First-principles data

formula, system, method, remark, quadrupole coupling C_Q of ⁶⁷Zn [MHz], field-gradient asymmetry η
a-InGaZnO₄ obtained at a quenching rate of 3 K ps⁻¹, "Zn atom (bonded to 4 O; 3.99 Å from the defect) at interstitial H (charge -1; as a hydroxyl; nearest metals Zn at 2.5 Å, Ga at 2.7 Å, Ga at 2.8 Å, Zn at 2.8 Å and In at 2.9 Å)", r2SCAN, "such values missed their lab check; a learned potential made the glass; metals trap two of the electrons, and in HSE06 such forms are almost never as stable as charge +1", -18.3, 0.10